Computed values

lithium tetrafluoroaluminate (LiAlF<sub>4</sub>) (space group No. 215) was studied in GGA-PBEsol, where its volume equals 12 Å³ per atom.
tetragonal lanthanum dicarbide (space group No. 139) (uniaxially strained by +0.8% along [001]) was studied in GGA-PBEsol, where its lattice constant a equals 3.885 Å, its lattice constant c equals 6.581 Å, its density equals 5.447 g/cm³, its mean distance to the nearest neighbour equals 1.745 Å, its shortest distance from C to its first shell of neighbours equals 1.297 Å and its longest distance from C to its first shell of neighbours equals 1.297 Å. As measured, unstrained LaC2 (CaC2 type, I4/mmm) has a = 3.934, c = 6.572 Å (297 K, neutron diffraction). As measured, unstrained LaC2 (I4/mmm) has a density of 5.35 g/cm³ (293 K).
CsCl-type HfCo was studied in GGA-PBEsol (remark: not the ground state), where its mean Fermi velocity equals 3.613 10⁵ m/s.
Within PW91, HfSnO<sub>4</sub> (space group No. 30) is found to have a volume of 13 Å³ per atom.
CdZnSi (space group No. 187) was studied in GGA-PBEsol, where its calculated band gap equals 0.0 eV.
MnCdTe<sub>2</sub> (space group No. 160) (in the ferromagnetic phase) was studied in PBEsol0, where its largest spin moment on one atom equals 4.483 μB.
RbCuTaN<sub>2</sub> (space group No. 115) was studied in SevenNet-l3i5 (machine-learned potential), where its energy of formation equals -0.2 eV per atom.
Within rev-vdW-DF2, ordered CoPS<sub>1.5</sub>Se<sub>1.5</sub> (space group No. 146) is found to have a density of states within about 0.2 eV of the Fermi level of 0.213 states/eV per atom.
Within GGA-PBEsol, InAlGe (space group No. 194) (remark: doubtful) is found to have a density of states within about 0.2 eV of the Fermi level of 0.414 states/eV per atom.
Within GGA-PBEsol, a 2D sheet of ordered SbTa<sub>0.5</sub>Nb<sub>0.5</sub>Te<sub>4</sub> is found to have an energy of formation of -0.1 eV per atom.
Within GGA-PBEsol, Sc<sub>2</sub>BiFeO<sub>6</sub> (space group No. 146) is found to have an energy of formation of -2.4 eV per atom.
Within PBEsol+D3, kyanite (Al2SiO5) (space group P-1) (at 4.5 GPa) is found to have a hole mass (harmonic mean over directions) of 2.333 m_e.
Within PBEsol+SOC, a 2D sheet of SnSSe (same cell size and shape as MoSSe) (remark: doubtful) is found to have a work function of 5.0 eV.
ordered In<sub>0.5</sub>Ga<sub>0.5</sub>Se<sub>0.25</sub>Te<sub>0.75</sub> (space group No. 42) was studied in PET-OMAD-S+D3(BJ) (machine-learned potential), where its volume equals 26 Å³ per atom.
Ni2In-type FeNiGe (+2.4% biaxial (11-20) strain at constant perpendicular cell length) was studied in DFT-LDA, where its net moment equals 0.6 μB per atom.
Within GGA-PBEsol, rhombohedral barium titanate (space group No. 160) (remark: doubtful: it includes the strain energy of another functional's geometry) is found to have an energy of formation of -3.2 eV per atom. In the lab, BaTiO3 (P4mm) shows a formation enthalpy of -1659.8 kJ/mol (298 K).
Within MACE-MPA-0 (machine-learned potential), Li<sub>4</sub>MoO<sub>4</sub> (space group No. 87) is found to have a volume of 11 Å³ per atom.
Within DFT-LDA, CuHg<sub>3</sub> (space group No. 221) is found to have a density of states within about 0.2 eV of the Fermi level of 0.323 states/eV per atom and a mean Fermi velocity of 11.21 10⁵ m/s.
Within r²SCAN, Sn<sub>2</sub>SbBr (space group No. 187) is found to have an elastic constant C44 of 16.13 GPa, a Poisson's ratio (Hill average) of 0.321, a longitudinal speed of sound in a polycrystal of 3.128 km/s, a transverse speed of sound in a polycrystal of 1.605 km/s and an elastic Debye temperature of 168.5 K.
Within r²SCAN, rutile vanadium dioxide (space group No. 136) is found to have a density of states within about 0.4 eV of the Fermi level of 0.467 states/eV per atom, a spin polarisation near the Fermi level of 99.60 % and a largest spin moment on one atom of 0.902 μB.
Fe<sub>2</sub>CoNi (space group No. 123) (under biaxial strain of -1% in the (001) plane) was studied in MACE-MPA-0 (machine-learned potential), where its volume equals 12 Å³ per atom.
Within GGA-PBEsol, Ta<sub>2</sub>WCo<sub>9</sub> (space group No. 160) (uniaxially strained by +1.5% along [11-20]) is found to have a volume of 11 Å³ per atom.
Sn<sub>3</sub>CdO<sub>4</sub> (space group No. 160) (external pressure of 1 GPa) was studied in rev-vdW-DF2, where its lattice constant a equals 3.799 Å, its lattice constant c equals 34.14 Å, its density equals 6.218 g/cm³, its mean distance to the nearest neighbour equals 2.200 Å and its mean distance from the Cd site to its 4 nearest neighbours equals 2.269 Å.
Within GGA-PBE, Mn6Ni16Si7 (space group Fm-3m) is found to have an energy of formation of -0.4 eV per atom.